Calculated properties

r²SCAN run on low-density amorphous InGaZnO₄ (5.53 g/cm³), In atom (bonded to 5 O at 2.00 to 2.15 Å), pristine, quenched model 6 (remark: such values missed their lab check, which had only other elements; a learned potential made the glass) finished: QCC C_Q for In-115 = 173 MHz, electric field gradient asymmetry parameter = 0.61
r²SCAN run on In₂O₃ with an amorphous structure, In atom (bonded to 6 O; 3.24 Å from the defect) at interstitial H (charge -1; as a hydroxyl; nearest metals In at 2.6 Å, In at 2.7 Å, In at 3.0 Å, In at 3.2 Å and In at 3.2 Å) (remark: such values missed their lab check, which had only other elements; a learned potential made the glass; it may ionize in a larger cell; metals trap two of the electrons, and in HSE06 such forms are almost never as stable as charge +1; includes a lasting rearrangement of the glass) finished: QCC C_Q for In-115 = 123 MHz, electric field gradient asymmetry parameter = 0.41
r²SCAN run on amorphous 4:1:1 indium-gallium-zinc oxide, In atom (bonded to 6 O; 3.97 Å from the defect) at an O vacancy holding two H (charge 0; as two H on metals; the missing O was bonded to 3 In and 1 Ga; nearest metals In at 2.2 Å, In at 2.2 Å, In at 2.2 Å, Ga at 2.3 Å and In at 3.1 Å) (remark: such values missed their lab check, which had only other elements; a learned potential made the glass; the sign means little, as η is near 1) finished: QCC C_Q for In-115 = 311 MHz, electric field gradient asymmetry parameter = 0.95